DFT (LDA) run on tetragonal (P42/nmc) HfO2 with Mg on 3.12% of the cation sites and compensating vacancies on 1.56% of the O sites, clamped to the polar phase's (111) plane at +2% biaxial strain, in its own lowest orientation, one quasi-random Hf31MgO63 cell (remark: not checked against measurements; the tetragonal cell is distorted, and is tetragonal only on average) finished: shortest edge of the pseudocubic cell = 5.032 Å, middle edge of the pseudocubic cell = 5.044 Å, longest edge of the pseudocubic cell = 5.154 Å
DFT-PBEsol run on tetragonal (P42/nmc) HfO2 with Sn on 3.12% of the cation sites and uncompensated vacancies on 1.56% of the O sites, stress-free, one quasi-random Hf31SnO63 cell (remark: not checked against measurements) finished: shortest edge of the pseudocubic cell = 5.052 Å, middle edge of the pseudocubic cell = 5.052 Å, longest edge of the pseudocubic cell = 5.178 Å
r2SCAN+rVV10 run on monoclinic Hf0.5Zr0.5O2 (P21/c) alloyed with Lu and Ta at 3.12% and 3.12% of the metal sites, respectively, stress-free, one quasi-random Hf15Zr15LuTaO64 cell (remark: not checked against measurements) finished: shortest edge of the pseudocubic cell = 5.110 Å, middle edge of the pseudocubic cell = 5.208 Å, longest edge of the pseudocubic cell = 5.272 Å
DFT-PBEsol run on tetragonal P42/nmc HfO2 with Sn substituting 25% of the cations, stress-free, one quasi-random Hf24Sn8O64 cell (remark: not checked against measurements; the tetragonal cell is distorted, and is tetragonal only on average) finished: shortest edge of the pseudocubic cell = 5.055 Å, middle edge of the pseudocubic cell = 5.075 Å, longest edge of the pseudocubic cell = 5.272 Å
r2SCAN+rVV10 run on tetragonal (P42/nmc) HfO2 with Gd on 6.25% of the cation sites and compensating vacancies on 1.56% of the O sites, clamped to the polar phase's (001) plane at +2% biaxial strain, in its own lowest orientation, one quasi-random Hf30Gd2O63 cell (remark: not checked against measurements; the tetragonal cell is distorted, and is tetragonal only on average) finished: shortest edge of the pseudocubic cell = 5.076 Å, middle edge of the pseudocubic cell = 5.137 Å, longest edge of the pseudocubic cell = 5.356 Å
DFT (LDA) run on Si-substituted Pca2₁ Hf0.5Zr0.5O2, 6.25% of cation sites, clamped to the polar phase's (001) plane at -2% biaxial strain, in its own lowest orientation, one quasi-random Hf15Zr15Si2O64 cell (remark: not checked against measurements) finished: shortest edge of the pseudocubic cell = 4.880 Å, middle edge of the pseudocubic cell = 5.053 Å, longest edge of the pseudocubic cell = 5.122 Å
r2SCAN+rVV10 run on Ba-doped monoclinic Hf0.5Zr0.5O2 (P21/c) with Ba on 6.25% of cation sites and charge-compensating vacancies on 3.12% of O sites, stress-free, one quasi-random Hf15Zr15Ba2O62 cell (remark: not checked against measurements) finished: shortest edge of the pseudocubic cell = 5.091 Å, middle edge of the pseudocubic cell = 5.270 Å, longest edge of the pseudocubic cell = 5.282 Å
DFT (LDA) run on monoclinic (P21/c) HfO2 with Sn on 6.25% of the cation sites, clamped to the polar phase's (111) plane at 0% biaxial strain, in its own lowest orientation, one quasi-random Hf30Sn2O64 cell (remark: not checked against measurements; the monoclinic phase is strongly distorted) finished: shortest edge of the pseudocubic cell = 5.007 Å, middle edge of the pseudocubic cell = 5.122 Å, longest edge of the pseudocubic cell = 5.338 Å
DFT-PBEsol run on Ba-doped monoclinic Hf0.5Zr0.5O2 (P21/c) with Ba on 9.38% of cation sites and charge-compensating vacancies on 4.69% of O sites, stress-free, one quasi-random Zr15Hf14Ba3O61 cell (remark: not checked against measurements) finished: shortest edge of the pseudocubic cell = 5.158 Å, middle edge of the pseudocubic cell = 5.255 Å, longest edge of the pseudocubic cell = 5.315 Å
DFT-r2SCAN run on Al-doped tetragonal HfO2 (P42/nmc, 6.25% cation substitution, 1.56% of O sites vacant for charge compensation) with dopants sequentially filling adjacent cation planes perpendicular to the b axis of the polar phase, stress-free, Hf30Al2O63 cell (remark: not checked against measurements) finished: shortest edge of the pseudocubic cell = 5.053 Å, middle edge of the pseudocubic cell = 5.064 Å, longest edge of the pseudocubic cell = 5.180 Å
DFT-HSE06 run on yttrium-doped tetragonal ZrO2 (P42/nmc), 6.25% of cation sites, with O vacancies on 1.56% (compensating) plus 3.12% (uncompensated) of O sites, stress-free, one quasi-random Zr30Y2O61 cell (remark: not checked against measurements) finished: shortest edge of the pseudocubic cell = 5.085 Å, middle edge of the pseudocubic cell = 5.095 Å, longest edge of the pseudocubic cell = 5.169 Å
r2SCAN+rVV10 run on monoclinic (P21/c) ZrO2 with N on 3.12% of the anion sites and compensating vacancies on 1.56% of the O sites, clamped to the polar phase's (001) plane at 0% biaxial strain, in its own lowest orientation, Zr32O61N2 cell (remark: not checked against measurements) finished: shortest edge of the pseudocubic cell = 5.064 Å, middle edge of the pseudocubic cell = 5.266 Å, longest edge of the pseudocubic cell = 5.298 Å